First-principles data

| Compound | Symmetry | experiment | Method | Result |
|---|---|---|---|---|
| NiGa2Sb3 | P3m1, trigonal | - | r2SCAN+rVV10 | calculated density 6.34 g/cm3; energy relative to competing phases 215 meV per atom; E_coh 3.25 eV atom⁻¹; total DOS at the Fermi energy 0.36 per eV per atom |
| In2SnO5 | Cc, monoclinic | - | r2SCAN+rVV10 | calculated density 6.94 g/cm3; energy relative to competing phases 52 meV per atom; E_coh 4.75 eV atom⁻¹ |
| Ni2CoS6 | P2_1/c, monoclinic | - | r2SCAN | calculated density 4.56 g/cm3; energy relative to competing phases 10 meV per atom; E_coh 3.96 eV atom⁻¹ |
| rocksaline MgMoN2 | - | - | r2SCAN | calculated density 6.38 g/cm3; energy relative to competing phases -217 meV per atom; E_coh 5.30 eV atom⁻¹ |
| Ni2Si3O6(CO3)2 | C2/m, monoclinic | - | r2SCAN+U | calculated density 3.80 g/cm3; energy relative to competing phases 256 meV per atom |
| AlNbO4 | Pbcn, orthorhombic | - | r2SCAN | calculated density 5.07 g/cm3; E_coh 6.64 eV atom⁻¹ |
| BaSrCu2S3 | P2_12_12_1, orthorhombic | - | r2SCAN | calculated density 4.70 g/cm3; energy relative to competing phases 40 meV per atom; E_coh 4.40 eV atom⁻¹ |
| TaMn2B4 | Immm, orthorhombic | - | r2SCAN | calculated density 8.99 g/cm3; energy relative to competing phases -13 meV per atom; E_coh 6.20 eV atom⁻¹; total DOS at the Fermi energy 0.24 per eV per atom |
| La5YGe4 | Cc, monoclinic | - | r2SCAN | calculated density 5.97 g/cm3; energy relative to competing phases 45 meV per atom; E_coh 4.81 eV atom⁻¹; total DOS at the Fermi energy 0.24 per eV per atom |
| Zn4As2Se | R3m, rhombohedral | - | r2SCAN+rVV10 | calculated density 5.61 g/cm3; energy relative to competing phases 42 meV per atom; E_coh 2.56 eV atom⁻¹; total DOS at the Fermi energy 0.04 per eV per atom |
| SrGaO | P63/mmc | - | r2SCAN | calculated density 4.89 g/cm3; energy relative to competing phases 277 meV per atom; E_coh 4.22 eV atom⁻¹; total DOS at the Fermi energy 0.17 per eV per atom |
| orthorhombic BaSi2 | - | density = 3.54 g/cm³ (orthorhombic BaSi2 type) | r2SCAN | calculated density 3.63 g/cm3; energy relative to competing phases -30 meV per atom; E_coh 4.25 eV atom⁻¹ |
| Y3ScSi3 | Pnma, orthorhombic | - | r2SCAN | calculated density 4.22 g/cm3; energy relative to competing phases 40 meV per atom; E_coh 5.16 eV atom⁻¹; total DOS at the Fermi energy 0.74 per eV per atom |
| RhTaMoO7 | Cc, monoclinic | - | r2SCAN+rVV10 | calculated density 7.28 g/cm3; energy relative to competing phases 14 meV per atom; E_coh 6.18 eV atom⁻¹ |
| Mo5O12 | Pbcn | - | r2SCAN+U | calculated density 3.63 g/cm3; energy relative to competing phases 4 meV per atom |
| V2OCl4 | C2/m, monoclinic | - | r2SCAN+U+rVV10 | calculated density 3.07 g/cm3; energy relative to competing phases 8 meV per atom |
| Al3Sn2F17 | Cm, monoclinic | - | r2SCAN | calculated density 3.45 g/cm3; energy relative to competing phases 42 meV per atom; E_coh 4.73 eV atom⁻¹ |
| Bi8Ni12O37 | P23, cubic | - | r2SCAN | calculated density 7.85 g/cm3; energy relative to competing phases 22 meV per atom; E_coh 4.15 eV atom⁻¹; total DOS at the Fermi energy 0.41 per eV per atom |
| ordered Hf0.5Ti0.5N | R-3m, rhombohedral | - | r2SCAN | calculated density 9.95 g/cm3; energy relative to competing phases 41 meV per atom; E_coh 7.05 eV atom⁻¹; total DOS at the Fermi energy 0.39 per eV per atom |
| ZnAl2Si2 | P4_2/nmc, tetragonal | - | r2SCAN | calculated density 2.95 g/cm3; energy relative to competing phases 139 meV per atom; E_coh 3.46 eV atom⁻¹; total DOS at the Fermi energy 0.22 per eV per atom |
| LaMoN3 | P4mm, tetragonal | - | r2SCAN | calculated density 6.71 g/cm3; energy relative to competing phases 20 meV per atom; E_coh 5.87 eV atom⁻¹; total DOS at the Fermi energy 0.10 per eV per atom |
| Zr3Nb2Ge3 | P4bm, tetragonal | - | r2SCAN | calculated density 7.56 g/cm3; energy relative to competing phases 75 meV per atom; E_coh 5.94 eV atom⁻¹; total DOS at the Fermi energy 0.62 per eV per atom |
| SnNbSe4 | P312, trigonal | - | r2SCAN+rVV10 | calculated density 5.90 g/cm3; energy relative to competing phases 18 meV per atom; E_coh 4.22 eV atom⁻¹; total DOS at the Fermi energy 0.14 per eV per atom |
| ZrTcO4 | I41md | - | r2SCAN | calculated density 5.85 g/cm3; energy relative to competing phases 62 meV per atom; E_coh 6.53 eV atom⁻¹ |